| Compound | Symmetry | Case | Functional | Remark | Energy of substitution [eV] |
|---|---|---|---|---|---|
| RhIrLa₂Mg₄ | Amm2 | Li replacing Mg (next to 2 Ir, 5 La, 4 Mg and 1 Rh), 1 of 12 replaced | r2SCAN+SOC | doubtful: it includes the strain energy of another functional's geometry | 0.4 |
| Sn₂Mn | I4/mcm | Lu replacing Sn, 1 of 16 replaced | PET-OMat-S (machine-learned potential) | - | -0.5 |
| RuPS | P2₁/c | Se replacing S, 1 of 12 replaced | HSE06 | - | 0.5 |
| SnIn₂S | I-42d | Ge replacing Sn, 1 of 8 replaced | WC | doubtful: it includes the strain energy of another functional's geometry | 0.0 |
| Tl₂BaS₂ | R-3m | Zn replacing Tl, 1 of 14 replaced | MACE-MPA-0 (machine-learned potential) | doubtful: it includes the strain energy of another functional's geometry | 0.8 |
| In2Ga3Al3Sb8 | P1 | As substituting for Sb (site 6 of 8), 1 in 16 | LDA | doubtful: it includes the strain energy of another functional's geometry | -0.2 |
| Pd₂Si | P31m | Co replacing Pd (4-fold site), 1 of 18 replaced | HSE06 | - | 1.6 |
| thortveitite-type In₂Si₂O₇ | - | Au replacing In, 1 of 6 replaced | MS-B86bl | doubtful: it includes the strain energy of another functional's geometry | 5.6 |
| PdTeI | P4₂/mmc | Co replacing Pd, 1 of 8 replaced | PET-OMat-S (machine-learned potential) | - | 0.4 |
| Au7In3 | P-3c1 | Pd substituting for Au (next to 7 Au and 3 In), 1 in 42 | PET-MAD-S 1.6 (machine-learned potential) | - | -0.7 |
| Al₅NiTi | R3m | Si replacing Al (site 5 of 5), 1 of 20 replaced | HSE06 | - | 0.0 |
| dolerophanite (Cu₂SO₅) | - | N replacing O (site 3 of 4), 1 of 20 replaced | r²SCAN | - | 4.5 |